When a PdSi/Si (110) stack, with interfacial H is calculated with r2SCAN with HSE06 band edges (remark: this method failed its lab check), the barrier height Φ<sub>Bn</sub> is 0.60 eV and the barrier height Φ<sub>Bp</sub> is 0.52 eV.
When the Ta<sub>3</sub>Sn/amorphous Al<sub>2</sub>O<sub>3</sub> interface is calculated with r2SCAN meta-GGA (remark: a learned potential made the glass), the work function of the separated electrode is 4.370 eV and the W<sub>sep</sub> (unrelaxed) is 0.866 J/m^2.